Compound	Space group	Theory	Remark	Result
thallium erbium yttrium sulfide Tl3Er2YS6	C2/m	HSE06 hybrid DFT	4f levels left out	calculated bandgap 1.96 eV
lanthanum rhodium iridium germanide La2Rh3IrGe4	P-4m2	r2SCAN meta-GGA	-	N(EF) with SOC 0.48 per eV per atom
intermetallic BaSr4Au2	P21/m	r2SCAN meta-GGA	-	formation energy -0.45 eV/atom
copper indium hafnium telluride CuInHfTe3	Cmcm	r2SCAN+rVV10	-	conduction-band effective mass 0.34 m0
VCl3 (vanadium trichloride)	P-1	r2SCAN+U+rVV10	-	mdh* 13 m0; NV (300 K) 1.2e+21 per cm³; spacing between the uppermost valence band and the next one of like spin 0.00 eV
CsRbGeF6	P312	r2SCAN meta-GGA	-	ab-plane effective electron mass 0.60 m0; effective electron mass in the c direction 0.58 m0
thallium plutonium oxide TlPuO4	P21/c	r2SCAN meta-GGA	-	m*h,a 2.2 m0; hole effective mass along the b axis 4.5 m0; hole effective mass mh* normal to the (001) plane 8.1 m0
La4NiCo3O12	P-1	r2SCAN+U	-	NV (300 K) 1.5e+19 per cm³; spacing between the uppermost valence band and the next one of like spin 0.09 eV; energy spacing ΔE between the α- and β-spin valence-band tops 0.42 eV